Computed values

According to LDA, tetragonal ordered MgS0.8Te0.2 (space group I-4m2, #119) (+2% (001) biaxial strain) has a strain energy of 2.560 meV atom⁻¹ and an average in-plane normal stress (+ tensile, − compressive) of 0.790 GPa.
According to SevenNet-0 (machine-learned potential), tetragonal ordered CuIn0.5Ga0.5Se2 (space group I-4, #82) (uniaxially strained by -1% along [110]) has a strain energy of 0.363 meV atom⁻¹ and a tension-positive uniaxial stress of -0.483 GPa.
At the PBEsol level, orthorhombic ordered Mg0.5Zn0.5S0.75Te0.25 (space group Amm2, #38) (uniaxially strained by -2.4% along [010]) shows a strain energy of 2.750 meV atom⁻¹ and a tension-positive uniaxial stress of -1.600 GPa.
At the GFN1-xTB (tight binding) level, SC16 gallium(III) arsenide (uniaxially strained by +2% along [001]) shows a strain energy of 2.317 meV atom⁻¹ and a tension-positive uniaxial stress of 1.669 GPa.